Computed values

## InAlSbAs (#156), neutral Al vacancy (V_{Al}) (next to 4 As), 36 atoms per supercell
DFT (PBEsol) results
remark: doubtful: the moment doesn't fit the electron count, so bands are partly filled on this k-mesh
net spin moment of the cell: 1.881 μB
largest spin moment on one atom: 0.176 μB

## TaNbV2O10 (#6), N incorporated on the O sublattice (N_{O}) (site 10 of 10), dopant: N, 10%
WC results
net spin moment of the cell: 1 μB
largest spin moment on one atom: 0.680 μB

## BiSbSeTe2, Sn incorporated on the Bi sublattice (Sn_{Bi}) in a sheet, site fraction 1/4
DFT (PBE) results
remark: doubtful: the moment doesn't fit the electron count, so bands are partly filled on this k-mesh
net spin moment of the cell: 0.774 μB
largest spin moment on one atom: 0.105 μB

## GeSiO4 (#9), neutral Ge vacancy (V_{Ge}) (site 1 of 2), 24 atoms per supercell
DFT (PBEsol) results
net spin moment of the cell: 4 μB
largest spin moment on one atom: 0.949 μB

## Mg3In2SiO8 (#1), neutral In vacancy (V_{In}) (site 1 of 2), 28 atoms per supercell
SCAN results
net spin moment of the cell: 3 μB
largest spin moment on one atom: 0.629 μB

## InGaAl8As10 (#1), neutral As vacancy (V_{As}) (site 8 of 10), 40 atoms per supercell
hybrid DFT (HSE06) results
remark: doubtful
net spin moment of the cell: 0.000 μB
largest spin moment on one atom: 0.000 μB

## RuIrCo (#156), neutral Ru vacancy (V_{Ru}), 27 atoms per supercell
DFT (r2SCAN) results
remark: doubtful
net spin moment of the cell: 17.98 μB

## InGaN2 (#156), neutral Ga vacancy (V_{Ga}) (site 1 of 3), 36 atoms per supercell
DFT-LDA results
remark: doubtful: the moment doesn't fit the electron count, so bands are partly filled on this k-mesh
net spin moment of the cell: 2.841 μB
largest spin moment on one atom: 0.667 μB

## MgZnO2 (#166), Li incorporated on the Zn sublattice (Li_{Zn}), site fraction 1/8
DFT (r2SCAN) results
net spin moment of the cell: 0.999 μB
largest spin moment on one atom: 0.134 μB

## GeSi5N8 (#6), neutral N vacancy (V_{N}) (site 1 of 8), 28 atoms per supercell
DFT (PBE) results
net spin moment of the cell: 0.957 μB
largest spin moment on one atom: 0.133 μB

## Sn3N4 (P31c), neutral N vacancy (site 4 of 4), 28-atom cell
DFT (PBEsol) results
remark: doubtful
net spin moment of the cell: 0.081 μB
largest spin moment on one atom: 0.008 μB

## SnC (#186), Fe incorporated on the Sn sublattice (Fe_{Sn}) (site 2 of 2), site fraction 1/16
DFT (r2SCAN) results
remark: doubtful
net spin moment of the cell: 4 μB

## In2Al3As5 (Cm), neutral As vacancy (site 4 of 5), 30-atom cell
LAK results
remark: doubtful
net spin moment of the cell: 0.111 μB
largest spin moment on one atom: 0.021 μB

## Ga2SeS (#187), Ge incorporated on the Ga sublattice (Ge_{Ga}) (next to 1 Ga and 3 Se), site fraction 1/16
BLYP+D3 results
remark: doubtful: the moment doesn't fit the electron count, so bands are partly filled on this k-mesh
net spin moment of the cell: 0.562 μB
largest spin moment on one atom: 0.102 μB

## Ta3VO10 (Pm), F substituting for O (site 1 of 10), 5% F
PBEsol+U results
net spin moment of the cell: 1 μB
largest spin moment on one atom: 0.553 μB

## W2Mo2S5Se3 (#156), Sb incorporated on the Se sublattice (Sb_{Se}) (site 2 of 3), dopant: Sb, 16.7%
vdW-DF-C09 results
remark: doubtful
net spin moment of the cell: 0.077 μB
largest spin moment on one atom: 0.045 μB